Relaxed structures from a DFT study of these cases:
- Ca on Ga's site with added H near the interface of Al2O3 on GaN(0001)
- Ca on Ga's site near the interface of Al2O3 on GaN(0001)

They can include metastable forms and reference structures, such as a clean host or a free molecule. Learned potentials proposed many of the starting structures, and made any amorphous part.

A periodic cell (Al52CaGa74H5N75O79), relaxed in r2SCAN:
286
Lattice="11.4785 0 0 -0.4415 11.47 0 -0.3313 -0.3754 23.6772" pbc="T T T"
N 7.86 5.501 0.03
N 0.794 10.092 0.032
N 8.739 2.463 0.098
N 2.527 4.011 0.064
N 10.952 4.79 0.107
N 6.962 8.557 0.14
N 6.54 0.177 0.214
N 0.334 1.692 0.176
N 4.752 6.267 0.158
N 1.683 7.067 0.246
N 3.907 9.37 0.182
N 10.047 7.837 0.29
N 9.154 10.895 0.277
Ga 5.162 1.488 0.659
Ga 2.158 2.2 0.682
Ga 7.354 3.742 0.664
Ga 4.312 4.472 0.739
Ga 2.546 10.631 0.735
Ga 8.297 0.74 0.838
Ga 10.473 3.015 0.754
Ga 1.223 5.243 0.782
Ga 9.576 6.004 0.788
Ga 6.555 6.754 0.763
Ga 3.486 7.575 0.8
Ga 0.344 8.364 0.831
Ga 5.672 9.835 0.813
Ga 10.966 11.343 0.788
Ga 8.68 9.089 0.87
N 5.19 1.449 2.644
N 2.114 2.209 2.647
N 10.499 2.982 2.704
N 7.396 3.733 2.663
N 4.31 4.494 2.701
N 1.228 5.26 2.724
N 9.61 6.013 2.737
N 6.532 6.792 2.723
N 3.446 7.563 2.733
N 5.654 9.862 2.747
N 2.543 10.627 2.7
N 10.953 11.383 2.732
N 8.284 0.702 2.762
N 0.357 8.339 2.773
N 8.717 9.097 2.787
Ga 3.437 0.95 3.319
Ga 0.355 1.715 3.336
Ga 5.641 3.218 3.322
Ga 2.553 3.975 3.344
Ga 7.837 5.5 3.347
Ga 4.767 6.274 3.349
Ga 3.877 9.357 3.35
Ga 6.506 0.192 3.358
Ga 8.727 2.49 3.361
Ga 10.943 4.754 3.376
Ga 1.689 7.034 3.356
Ga 10.042 7.803 3.353
Ga 6.956 8.573 3.397
Ga 0.8 10.133 3.397
Ga 9.17 10.89 3.376
N 6.51 0.186 5.306
N 3.432 0.957 5.265
N 0.35 1.724 5.282
N 8.743 2.474 5.318
N 5.647 3.228 5.281
N 2.551 3.977 5.304
N 10.945 4.763 5.335
N 7.842 5.514 5.3
N 4.763 6.289 5.305
N 1.684 7.026 5.303
N 10.044 7.803 5.302
N 6.972 8.586 5.339
N 3.884 9.344 5.291
N 9.163 10.882 5.313
N 0.789 10.134 5.369
Ga 0.349 8.322 5.813
Ga 5.184 1.455 5.946
Ga 7.404 3.734 5.946
Ga 4.322 4.498 5.923
Ga 9.591 6.018 5.949
Ga 6.532 6.798 5.945
Ga 3.441 7.57 5.938
Ga 11.347 -0.029 5.97
Ga 8.279 0.686 5.957
Ga 2.106 2.194 5.965
Ga 10.509 2.973 5.978
Ga 1.244 5.239 5.968
Ga 8.748 9.101 5.962
Ga 5.641 9.871 5.953
Ga 2.603 10.652 5.954
H 0.018 6.938 7.438
N 0.25 7.871 7.77
N 2.728 10.674 7.84
N 11.243 0.057 7.859
N 8.247 0.69 7.907
N 5.184 1.482 7.889
N 2.096 2.18 7.926
N 10.503 2.989 7.936
N 7.408 3.739 7.894
N 4.315 4.516 7.869
N 9.576 5.999 7.916
N 6.553 6.816 7.892
N 3.446 7.58 7.897
N 8.779 9.107 7.922
N 5.679 9.876 7.899
N 1.236 5.211 7.959
Ga 8.732 2.455 8.535
Ga 5.639 3.24 8.507
Ga 2.586 3.935 8.546
Ga 4.789 6.297 8.491
Ga 6.989 8.62 8.521
Ga 3.912 9.385 8.537
Ca 0.741 9.96 8.54
Ga 6.491 0.214 8.551
Ga 3.443 0.924 8.578
Ga 0.326 1.687 8.619
Ga 10.897 4.74 8.599
Ga 7.823 5.504 8.562
Ga 1.791 6.949 8.634
Ga 9.159 10.931 8.577
Ga 9.932 7.749 8.65
N 5.634 3.253 10.433
N 4.789 6.319 10.414
N 6.484 0.25 10.502
N 3.399 0.912 10.545
N 8.741 2.453 10.476
N 2.606 3.963 10.51
N 7.817 5.528 10.526
N 7.002 8.663 10.454
N 3.864 9.374 10.485
N 9.223 10.892 10.534
N 0.346 1.63 10.63
N 10.878 4.742 10.569
N 1.71 7.015 10.585
N 10.071 7.752 10.571
N 0.81 9.982 10.791
Ga 1.23 5.195 11.025
Ga 10.476 2.915 11.148
Ga 7.393 3.712 11.056
Ga 4.382 4.554 11.073
Ga 6.52 6.868 11.081
Ga 3.51 7.593 11.102
Ga 8.776 9.127 11.12
Ga 5.641 9.924 11.062
Ga 8.277 0.671 11.178
Ga 5.141 1.518 11.172
Ga 2.123 2.195 11.21
Ga 9.533 6.008 11.297
Ga 0.352 8.23 11.332
Ga 2.537 10.6 11.256
Ga -0.501 11.261 11.355
H 8.298 0.626 12.712
O 6.602 7.385 12.845
O 4.797 1.946 12.946
O 7.322 3.374 12.881
O 4.779 4.782 12.915
O 1.102 5.029 12.854
O 3.896 7.506 12.901
O 9.086 8.976 12.946
O 5.357 9.989 12.882
O 1.833 2.451 13.054
O 10.393 3.001 13.088
O 9.04 6.132 13.148
O 2.579 10.858 13.145
O 0.216 7.843 13.218
O -0.301 10.778 13.191
Al 5.607 3.314 13.746
Al 8.158 7.679 13.683
Al 0.506 3.586 13.799
Al 5.314 8.375 13.816
Al 8.727 2.899 13.895
Al 4.037 6.061 13.927
Al 4.196 10.881 13.945
Al 0.839 6.37 13.97
Al 10.573 9.229 14.109
Al 1.14 11.162 14.347
Al 2.839 2.417 14.54
O 8.652 1.326 14.76
O -0.295 5.228 14.84
O 2.439 6.196 14.769
Al 9.34 5.732 14.928
O 6.972 8.619 14.868
O 5.526 0.478 15.019
O 4.118 3.615 15.001
O 4.275 9.415 14.983
O 5.092 6.849 15.072
O 9.635 7.624 15.12
O 0.432 0.797 15.236
O 6.648 2.98 15.23
O 8.972 4.014 15.195
O 3.029 0.781 15.265
O 0.719 9.635 15.255
O 9.441 10.249 15.268
Al 10.155 0.509 15.382
O 1.356 3.166 15.367
Al 7.018 1.176 15.597
O 7.534 5.942 15.669
Al 7.951 9.644 15.967
Al 6.503 7.316 16.139
Al 7.455 4.223 16.296
Al 4.486 0.857 16.506
Al 2.433 6.507 16.511
Al -0.146 5.081 16.641
O 7.229 11.094 16.571
Al 0.626 1.998 16.657
Al 4.338 3.975 16.732
Al 4.079 9.17 16.671
O 10.313 1.475 16.848
O 0.748 6.532 16.875
O 2.599 8.227 16.858
Al 0.978 9.091 16.902
O 9.739 5.828 16.978
Al 9.615 7.614 17.031
O 7.964 8.273 17.105
O 6.138 1.456 17.212
O 3.807 2.386 17.295
O 5.916 4.534 17.374
O 3.221 5.224 17.423
O 5.329 8.059 17.358
O 10.768 8.9 17.448
O 0.018 3.582 17.524
O 3.977 10.764 17.466
O 8.493 3.83 17.784
Al 9.528 2.46 18.042
Al 7.125 0.376 18.086
O 1.5 1.421 18.154
O 1.555 9.863 18.482
Al 9.058 5.368 18.707
O 8.475 1.187 18.77
Al 3.292 2.329 18.982
O 9.693 7.228 19.018
Al 5.069 7.683 19.071
Al 10.266 9.309 19.124
Al 1.527 -0.014 19.215
Al 5.888 4.644 19.203
O 5.898 10.798 19.26
O -0.635 11.028 19.31
Al 0.307 3.468 19.388
O 2.134 3.69 19.369
Al 2.921 5.332 19.376
O 4.643 6.018 19.427
O 3.744 8.817 19.43
O 8.677 10.128 19.356
Al 4.085 10.658 19.364
O 10.545 2.207 19.505
O 10.699 4.962 19.472
O 1.665 6.651 19.454
O 3.392 0.608 19.604
Al 9.855 0.504 19.679
O 4.807 3.277 19.674
O 7.529 5.22 19.708
Al 1.94 8.453 19.654
Al -0.199 6.674 19.826
O 6.5 8.097 19.938
Al 7.109 9.691 19.864
O 0.112 8.512 20.086
O 1.576 -0.276 21.14
O 6.728 2.084 21.335
O 0.529 3.615 21.311
O 3.036 5.151 21.303
O 3.976 10.627 21.325
O 9.32 0.634 21.411
O 3.4 2.29 21.544
Al 5.238 2.942 21.55
O 5.803 4.776 21.527
O 2.038 8.653 21.473
O 8.955 3.862 21.573
Al 7.599 5.137 21.648
O 10.79 6.328 21.566
O 7.237 9.764 21.634
Al 3.163 0.462 21.673
O 8.024 6.925 21.725
O 4.829 7.647 21.738
O 10.021 9.268 21.738
Al 0.473 9.594 21.764
Al 8.343 2.137 21.889
Al 2.232 3.649 21.852
Al 10.603 4.523 21.899
Al 6.631 8.072 21.883
Al 4.477 5.901 21.974
Al 3.664 9.008 22.006
Al 9.629 7.532 22.142
Al 8.76 10.483 22.138
H -0.022 1.294 22.832
H 6.244 -0.228 22.87
H 1.342 6.723 22.903
N 3.093 0.514 23.642
N 5.26 2.87 23.637

A periodic cell (Al52CaGa74H5N75O79), relaxed in r2SCAN:
286
Lattice="11.4785 0 0 -0.4415 11.47 0 -0.3313 -0.3754 23.6772" pbc="T T T"
N 7.862 5.497 0.03
N 0.795 10.087 0.032
N 8.739 2.459 0.097
N 2.529 4.007 0.065
N 10.954 4.787 0.107
N 6.963 8.551 0.139
N 6.54 0.172 0.213
N 0.336 1.686 0.181
N 4.752 6.263 0.159
N 1.686 7.061 0.239
N 3.908 9.364 0.182
N 10.048 7.832 0.284
N 9.156 10.889 0.282
Ga 5.162 1.484 0.659
Ga 2.161 2.197 0.68
Ga 7.355 3.739 0.664
Ga 4.313 4.468 0.741
Ga 2.548 10.626 0.735
Ga 8.297 0.736 0.834
Ga 10.473 3.013 0.75
Ga 1.225 5.241 0.784
Ga 9.577 6.002 0.789
Ga 6.556 6.749 0.764
Ga 3.484 7.57 0.804
Ga 0.345 8.355 0.825
Ga 5.674 9.828 0.812
Ga 10.97 11.335 0.792
Ga 8.683 9.079 0.869
N 5.189 1.445 2.645
N 2.119 2.208 2.646
N 10.499 2.981 2.702
N 7.397 3.73 2.664
N 4.31 4.49 2.703
N 1.23 5.259 2.724
N 9.613 6.014 2.737
N 6.532 6.786 2.722
N 3.443 7.558 2.736
N 5.657 9.855 2.746
N 2.546 10.621 2.7
N 10.959 11.373 2.742
N 8.281 0.699 2.76
N 0.359 8.327 2.76
N 8.72 9.085 2.786
Ga 3.436 0.943 3.319
Ga 0.361 1.718 3.317
Ga 5.642 3.216 3.322
Ga 2.553 3.977 3.349
Ga 6.502 0.185 3.353
Ga 8.728 2.488 3.357
Ga 10.946 4.757 3.372
Ga 7.842 5.499 3.351
Ga 4.766 6.272 3.35
Ga 1.683 7.035 3.376
Ga 10.056 7.801 3.37
Ga 6.957 8.566 3.396
Ga 3.88 9.349 3.351
Ga 0.81 10.101 3.396
Ga 9.161 10.879 3.356
N 6.506 0.177 5.304
N 3.429 0.951 5.268
N 0.354 1.72 5.272
N 8.745 2.468 5.321
N 5.649 3.225 5.282
N 2.546 3.979 5.309
N 10.949 4.764 5.327
N 7.85 5.512 5.301
N 4.765 6.285 5.303
N 1.684 7.023 5.312
N 10.052 7.802 5.31
N 6.973 8.582 5.339
N 3.886 9.338 5.291
N 9.16 10.875 5.302
N 0.803 10.088 5.367
Ga 11.389 -0.082 5.807
Ga 8.265 0.679 5.939
Ga 5.183 1.454 5.942
Ga 7.407 3.738 5.946
Ga 4.32 4.498 5.92
Ga 6.533 6.789 5.944
Ga 3.437 7.564 5.947
Ga 2.112 2.198 5.958
Ga 10.513 2.991 5.957
Ga 1.237 5.256 5.989
Ga 9.606 6.027 5.962
Ga 0.342 8.261 5.978
Ga 8.751 9.084 5.958
Ga 5.639 9.859 5.957
Ga 2.606 10.638 5.957
H 10.389 0.912 7.437
N 11.075 0.233 7.759
N 2.723 10.688 7.844
N 8.252 0.685 7.908
N 5.196 1.487 7.886
N 2.115 2.188 7.931
N 10.505 2.997 7.937
N 7.412 3.743 7.895
N 4.321 4.514 7.866
N 9.573 5.999 7.909
N 6.541 6.805 7.889
N 3.43 7.571 7.897
N 0.302 8.117 7.87
N 8.781 9.075 7.918
N 5.673 9.867 7.903
N 1.234 5.217 7.96
Ga 6.481 0.204 8.547
Ga 5.644 3.248 8.507
Ga 2.594 3.971 8.549
Ga 4.767 6.304 8.488
Ga 6.987 8.594 8.516
Ga 3.885 9.369 8.533
Ga 3.471 0.93 8.584
Ga 8.719 2.472 8.551
Ga 10.903 4.781 8.579
Ga 7.831 5.519 8.563
Ga 1.676 7.031 8.572
Ga 10.071 7.738 8.589
Ca 0.672 10.195 8.565
Ga 9.053 10.844 8.624
Ga 0.384 1.815 8.686
N 5.639 3.251 10.433
N 4.79 6.316 10.413
N 7.007 8.657 10.449
N 6.494 0.242 10.497
N 3.406 0.911 10.55
N 8.745 2.446 10.485
N 2.611 3.961 10.514
N 7.819 5.525 10.527
N 3.865 9.37 10.484
N 9.234 10.874 10.54
N 0.359 1.632 10.646
N 10.882 4.738 10.557
N 1.705 7.014 10.568
N 10.08 7.737 10.551
N 0.813 9.992 10.8
Ga 1.234 5.207 11.011
Ga 7.394 3.716 11.062
Ga 4.387 4.554 11.074
Ga 6.518 6.863 11.077
Ga 3.493 7.583 11.085
Ga 8.79 9.087 11.11
Ga 5.641 9.912 11.056
Ga 8.278 0.665 11.186
Ga 5.155 1.514 11.17
Ga 2.15 2.203 11.235
Ga 10.475 2.93 11.158
Ga 9.539 6.012 11.285
Ga 0.355 8.223 11.303
Ga 2.545 10.593 11.262
Ga -0.496 11.253 11.386
H 8.319 0.6 12.718
O 1.098 5.029 12.845
O 6.603 7.383 12.841
O 4.818 1.929 12.941
O 7.325 3.367 12.883
O 4.777 4.773 12.919
O 3.897 7.504 12.889
O 9.089 8.972 12.941
O 5.361 9.988 12.877
O 1.836 2.454 13.071
O 10.394 2.998 13.09
O 9.041 6.128 13.145
O 0.218 7.851 13.214
O -0.306 10.786 13.206
O 2.581 10.864 13.151
Al 5.606 3.304 13.748
Al 8.158 7.675 13.678
Al 0.502 3.598 13.804
Al 5.313 8.372 13.809
Al 8.726 2.896 13.901
Al 4.034 6.063 13.919
Al 4.204 10.881 13.94
Al 0.84 6.375 13.957
Al 10.576 9.217 14.108
Al 1.145 11.165 14.359
Al 2.822 2.42 14.569
O 8.653 1.32 14.759
O -0.293 5.228 14.835
O 2.437 6.193 14.764
Al 9.341 5.73 14.924
O 6.973 8.616 14.865
O 5.523 0.476 15.024
O 4.119 3.601 15.006
O 4.277 9.412 14.978
O 5.091 6.847 15.065
O 9.64 7.62 15.118
O 0.431 0.798 15.242
O 6.653 2.976 15.231
O 8.978 4.011 15.198
O 3.021 0.782 15.279
O 0.722 9.636 15.259
O 9.442 10.241 15.267
Al 10.154 0.501 15.384
O 1.343 3.173 15.38
Al 7.018 1.172 15.6
O 7.534 5.937 15.665
Al 7.951 9.639 15.967
Al 6.503 7.312 16.134
Al 7.459 4.22 16.298
Al 4.485 0.852 16.511
Al 2.43 6.499 16.509
Al -0.149 5.069 16.637
O 7.23 11.09 16.571
Al 0.616 1.991 16.667
Al 4.343 3.97 16.736
Al 4.079 9.163 16.666
O 10.306 1.46 16.855
O 0.751 6.511 16.887
O 2.597 8.221 16.854
Al 0.981 9.094 16.906
O 9.739 5.824 16.977
Al 9.618 7.609 17.029
O 7.965 8.266 17.102
O 6.138 1.452 17.215
O 3.807 2.382 17.299
O 5.92 4.53 17.375
O 3.227 5.221 17.422
O 5.329 8.053 17.354
O 10.772 8.893 17.448
O 0 3.57 17.529
O 3.977 10.757 17.465
O 8.493 3.826 17.786
Al 9.531 2.458 18.047
Al 7.126 0.372 18.088
O 1.496 1.418 18.159
O 1.558 9.861 18.484
Al 9.06 5.364 18.707
O 8.474 1.185 18.776
Al 3.293 2.327 18.987
O 9.695 7.224 19.018
Al 5.071 7.678 19.068
Al 10.266 9.302 19.125
Al 1.526 -0.018 19.219
Al 5.89 4.641 19.204
O 5.898 10.793 19.26
O -0.635 11.021 19.311
Al 0.306 3.462 19.392
O 2.133 3.688 19.366
Al 2.923 5.328 19.375
O 4.645 6.014 19.427
O 3.745 8.812 19.43
O 8.677 10.123 19.353
Al 4.085 10.653 19.363
O 10.545 2.2 19.511
O 10.699 4.957 19.475
O 1.668 6.647 19.456
O 3.394 0.604 19.604
Al 9.854 0.498 19.68
O 4.808 3.274 19.675
O 7.531 5.216 19.709
Al 1.942 8.449 19.655
Al -0.196 6.669 19.823
O 6.5 8.093 19.937
Al 7.109 9.688 19.865
O 0.114 8.507 20.086
O 1.576 -0.279 21.141
O 6.728 2.08 21.336
O 0.531 3.611 21.313
O 3.038 5.146 21.302
O 3.977 10.622 21.325
O 9.32 0.627 21.413
O 3.4 2.286 21.543
O 5.804 4.772 21.527
O 2.039 8.65 21.474
Al 5.239 2.939 21.551
O 8.956 3.857 21.573
Al 7.6 5.133 21.648
O 10.792 6.324 21.564
O 7.239 9.758 21.635
Al 3.165 0.457 21.672
O 8.024 6.921 21.723
O 4.83 7.643 21.738
O 10.022 9.265 21.736
Al 0.474 9.591 21.763
Al 8.344 2.133 21.887
Al 2.233 3.646 21.853
Al 10.604 4.52 21.898
Al 6.632 8.067 21.882
Al 4.477 5.897 21.976
Al 3.666 9.003 22.006
Al 9.63 7.527 22.137
Al 8.761 10.478 22.141
H -0.021 1.284 22.837
H 6.242 -0.233 22.87
H 1.348 6.715 22.896
N 3.094 0.51 23.642
N 5.26 2.866 23.638

A periodic cell (Al52CaGa74H5N75O79), relaxed in r2SCAN:
286
Lattice="11.4785 0 0 -0.4415 11.47 0 -0.3313 -0.3754 23.6772" pbc="T T T"
N 7.858 5.5 0.029
N 0.791 10.088 0.028
N 8.736 2.46 0.101
N 2.524 4.008 0.058
N 10.95 4.787 0.113
N 6.96 8.555 0.141
N 6.537 0.173 0.215
N 0.333 1.688 0.176
N 4.748 6.266 0.164
N 1.681 7.063 0.241
N 3.902 9.365 0.183
N 10.043 7.835 0.288
N 9.153 10.892 0.279
Ga 5.159 1.484 0.66
Ga 2.155 2.198 0.684
Ga 7.352 3.74 0.667
Ga 4.308 4.468 0.74
Ga 2.541 10.628 0.74
Ga 8.295 0.735 0.842
Ga 10.473 3.01 0.759
Ga 1.223 5.242 0.788
Ga 9.574 6.004 0.796
Ga 6.554 6.752 0.768
Ga 3.478 7.572 0.811
Ga 0.342 8.358 0.831
Ga 5.669 9.83 0.817
Ga 10.966 11.338 0.794
Ga 8.68 9.085 0.878
N 5.187 1.443 2.644
N 2.113 2.205 2.648
N 10.5 2.975 2.705
N 7.395 3.73 2.661
N 4.307 4.489 2.699
N 1.228 5.261 2.727
N 9.611 6.014 2.74
N 6.531 6.787 2.722
N 3.439 7.559 2.741
N 5.652 9.855 2.748
N 2.539 10.621 2.699
N 10.956 11.374 2.731
N 8.284 0.695 2.763
N 0.356 8.331 2.761
N 8.721 9.09 2.793
Ga 3.432 0.94 3.322
Ga 0.355 1.702 3.339
Ga 5.64 3.215 3.32
Ga 2.549 3.974 3.348
Ga 4.763 6.271 3.348
Ga 6.505 0.185 3.356
Ga 8.727 2.485 3.359
Ga 10.943 4.75 3.375
Ga 7.84 5.498 3.35
Ga 1.676 7.04 3.382
Ga 10.057 7.803 3.378
Ga 6.958 8.568 3.397
Ga 3.872 9.353 3.356
Ga 0.796 10.111 3.412
Ga 9.175 10.884 3.381
N 6.514 0.178 5.303
N 3.429 0.944 5.27
N 0.351 1.707 5.285
N 8.741 2.467 5.314
N 5.647 3.222 5.278
N 2.545 3.976 5.305
N 10.945 4.75 5.327
N 7.849 5.51 5.299
N 4.765 6.282 5.301
N 1.676 7.027 5.32
N 10.057 7.801 5.318
N 6.972 8.579 5.337
N 3.881 9.341 5.296
N 9.17 10.876 5.317
N 0.785 10.103 5.357
Ga 8.286 0.677 5.946
Ga 5.185 1.446 5.932
Ga 7.408 3.733 5.938
Ga 4.317 4.493 5.913
Ga 6.534 6.789 5.939
Ga 3.435 7.561 5.935
Ga 5.641 9.862 5.944
Ga 11.373 -0.067 5.972
Ga 2.105 2.191 5.954
Ga 10.511 2.964 5.964
Ga 1.23 5.25 5.974
Ga 9.61 6.021 5.952
Ga 0.345 8.295 5.985
Ga 8.754 9.089 5.958
Ga 2.571 10.63 5.959
N 2.721 10.669 7.849
N 11.263 0.044 7.865
N 8.256 0.68 7.901
N 5.198 1.478 7.88
N 2.101 2.179 7.926
N 10.502 2.99 7.928
N 7.414 3.736 7.889
N 4.318 4.505 7.863
N 1.234 5.202 7.949
N 9.577 5.993 7.903
N 6.545 6.804 7.888
N 3.436 7.561 7.892
N 0.314 8.123 7.885
N 8.784 9.087 7.917
N 5.684 9.862 7.894
Ga 6.499 0.199 8.527
Ga 3.461 0.928 8.542
Ga 8.735 2.451 8.517
Ga 5.646 3.239 8.488
Ga 2.584 3.945 8.528
Ga 7.834 5.511 8.545
Ga 4.774 6.292 8.474
Ga 1.682 7 8.533
Ga 10.063 7.745 8.547
Ga 7.008 8.601 8.499
Ga 3.909 9.36 8.497
Ga 9.169 10.905 8.536
Ga 0.321 1.698 8.582
Ga 10.904 4.76 8.559
Ca 0.785 10.099 8.799
N 5.638 3.247 10.42
N 4.79 6.308 10.406
N 7.015 8.648 10.441
N 6.49 0.237 10.486
N 3.407 0.909 10.53
N 8.743 2.442 10.466
N 2.615 3.942 10.502
N 10.88 4.738 10.549
N 7.81 5.515 10.517
N 1.714 6.985 10.549
N 10.062 7.723 10.53
N 3.88 9.355 10.465
N 9.232 10.874 10.518
N 0.347 1.626 10.629
Ga 7.394 3.704 11.043
Ga 1.239 5.171 10.996
Ga 5.668 9.905 11.039
Ga 10.47 2.932 11.128
Ga 4.386 4.545 11.058
Ga 6.519 6.858 11.064
Ga 3.499 7.57 11.072
Ga 8.793 9.096 11.088
N 0.845 9.947 11.119
Ga 8.273 0.665 11.159
Ga 5.165 1.519 11.152
Ga 2.132 2.191 11.207
Ga 9.52 5.99 11.271
Ga 0.309 8.052 11.3
Ga 2.694 10.629 11.278
Ga 11.314 -0.108 11.41
H 0.818 9.978 12.148
H 8.333 0.599 12.695
O 1.094 5.02 12.836
O 6.601 7.388 12.83
O 4.82 1.911 12.932
O 7.321 3.359 12.869
O 4.776 4.764 12.91
O 3.897 7.511 12.879
O 9.103 8.979 12.929
O 5.354 9.996 12.86
O 1.834 2.433 13.051
O 10.391 2.991 13.078
O 9.046 6.14 13.139
O 0.224 7.832 13.208
O -0.308 10.813 13.227
O 2.593 10.86 13.161
Al 5.605 3.295 13.737
Al 8.158 7.685 13.662
Al 0.501 3.583 13.788
Al 5.315 8.38 13.799
Al 8.724 2.901 13.89
Al 4.048 6.065 13.9
Al 4.222 10.896 13.946
Al 0.849 6.357 13.962
Al 10.551 9.215 14.145
Al 1.152 11.182 14.425
Al 2.824 2.415 14.547
O 2.454 6.18 14.745
O 8.646 1.328 14.757
O -0.288 5.23 14.839
Al 9.345 5.74 14.921
O 6.975 8.628 14.851
O 5.52 0.495 15.033
O 4.121 3.583 14.999
O 4.297 9.427 14.976
O 5.093 6.854 15.055
O 9.641 7.644 15.113
O 6.649 2.986 15.224
O 8.965 4.026 15.18
O 0.423 0.791 15.289
O 3.014 0.776 15.276
O 0.708 9.616 15.253
O 9.429 10.265 15.271
Al 10.142 0.526 15.41
O 1.349 3.16 15.351
Al 7.016 1.191 15.605
O 7.538 5.956 15.664
Al 7.938 9.654 15.962
Al 6.501 7.325 16.128
Al 7.449 4.237 16.284
Al 4.484 0.866 16.523
Al 2.458 6.521 16.482
Al -0.126 5.131 16.644
O 7.223 11.104 16.572
Al 0.617 2.032 16.678
Al 4.328 3.97 16.73
Al 4.094 9.184 16.666
O 10.29 1.543 16.843
O 0.753 6.622 16.803
O 2.628 8.233 16.833
Al 0.966 9.015 16.896
O 9.747 5.844 16.968
Al 9.597 7.625 17.036
O 7.95 8.281 17.094
O 6.138 1.47 17.221
O 3.796 2.386 17.306
O 5.334 8.063 17.35
O 5.907 4.538 17.363
O 3.201 5.223 17.404
O 10.745 8.91 17.446
O 0.083 3.637 17.52
O 3.984 10.771 17.467
O 8.484 3.852 17.774
Al 7.111 0.374 18.092
Al 9.479 2.467 18.061
O 1.483 1.429 18.163
O 1.541 9.841 18.464
Al 9.052 5.381 18.708
O 8.461 1.184 18.78
Al 3.3 2.333 19.006
O 9.678 7.231 19.014
Al 5.067 7.684 19.065
Al 10.263 9.321 19.126
Al 1.528 -0.023 19.2
Al 5.885 4.648 19.2
O 8.672 10.134 19.348
O 5.893 10.794 19.264
O -0.64 11.037 19.303
Al 0.308 3.481 19.382
O 2.141 3.695 19.38
Al 2.915 5.339 19.376
O 4.635 6.018 19.405
O 1.648 6.651 19.43
O 3.738 8.815 19.42
Al 4.082 10.653 19.372
O 10.532 2.226 19.49
O 10.694 4.974 19.457
O 3.388 0.599 19.593
Al 9.854 0.512 19.683
O 4.816 3.274 19.674
O 7.524 5.222 19.705
Al 1.934 8.453 19.652
Al -0.214 6.679 19.833
O 6.496 8.097 19.934
Al 7.109 9.69 19.867
O 0.104 8.511 20.083
O 1.575 -0.286 21.129
O 6.73 2.086 21.332
O 0.523 3.623 21.303
O 3.032 5.161 21.299
O 3.968 10.621 21.323
O 9.322 0.636 21.412
O 3.394 2.288 21.526
O 5.797 4.78 21.524
O 2.034 8.644 21.468
Al 5.241 2.943 21.556
O 8.953 3.862 21.571
O 10.78 6.326 21.565
O 7.236 9.763 21.633
Al 3.155 0.457 21.676
Al 7.594 5.138 21.654
O 8.018 6.926 21.721
O 4.825 7.645 21.733
O 10.015 9.269 21.731
Al 2.227 3.653 21.845
Al 0.47 9.591 21.768
Al 8.342 2.138 21.896
Al 10.598 4.522 21.913
Al 6.627 8.072 21.887
Al 4.472 5.902 21.986
Al 3.658 9.003 22.012
Al 9.621 7.533 22.145
Al 8.758 10.484 22.143
H -0.024 1.289 22.832
H 6.243 -0.233 22.871
H 1.346 6.717 22.898
N 3.089 0.512 23.639
N 5.256 2.867 23.633
